With r²SCAN+rVV10, we obtain for one selenium atom on free-standing monolayer hexagonal BN with a 21.8° tilt boundary made of pentagons and heptagons, with B–B bonds (the relaxed defect's two sides differ, and one is called the upper) (remark: r2SCAN+rVV10 missed the one such barrier measured; bonds of the sheet break open) a TS energy for crossing the sheet (free-atom reference) of 3.07 eV and an energy relative to an adatom on the pristine sheet, at the transition state for passing through of 3.52 eV.
With r²SCAN+rVV10, we obtain for one N atom on free-standing monolayer 1H-WS₂ with two S vacancies, one in each face and as close as they can be (remark: r2SCAN+rVV10 missed the one such barrier measured; bonds of the sheet break open) a TS energy for crossing the sheet (free-atom reference) of -6.05 eV, an energy at the penetration saddle point, ½ N₂ reference of -1.27 eV and an energy relative to an adatom on the pristine sheet, at the transition state for passing through of -5.14 eV.
With RPBE-D3(0) on r²SCAN+rVV10 geometries, we obtain for one N atom on free-standing graphene with a divacancy rebuilt as three pentagons and three heptagons (remark: r2SCAN+rVV10 missed the one such barrier measured; bonds of the sheet break open; partly strain, at r2SCAN+rVV10's lattice constant) a TS energy for crossing the sheet (free-atom reference) of -3.03 eV, an energy at the penetration saddle point, ½ N₂ reference of 2.01 eV and an energy relative to an adatom on the pristine sheet, at the transition state for passing through of -2.37 eV.